Calculated properties

trigonal BaCaMgO<sub>8</sub>Si<sub>2</sub>Sr [P3m1], (10-10) slab by r2SCAN => E<sub>surf</sub> 1.19 J/m^2